{"formula": "C40 VSi2", "sg": "P6_422", "xc": "DFT (LDA)", "density of electronic states g(E) within roughly 0.2 eV on either side of the Fermi level [states/eV per atom]": 0.586}
{"formula": "FeIn2", "sg": "Fddd", "case": "in the OsIn2 lattice", "xc": "DFT (r2SCAN)", "density of electronic states g(E) within roughly 0.2 eV on either side of the Fermi level [states/eV per atom]": 0.576, "spin polarisation of the electronic states near the Fermi level [%]": -39.18, "largest atomic spin magnetic moment [Bohr magnetons]": 2.622}
{"formula": "V2PdCu", "sg": "P4/mmm", "xc": "DFT (r2SCAN)", "density of electronic states g(E) within roughly 0.2 eV on either side of the Fermi level [states/eV per atom]": 0.872, "mean Fermi speed [10⁵ m/s]": 3.252}
{"formula": "Pt2Si3", "sg": "P6_3/mmc", "xc": "TASK", "density of electronic states g(E) within roughly 0.2 eV on either side of the Fermi level [states/eV per atom]": 0.217}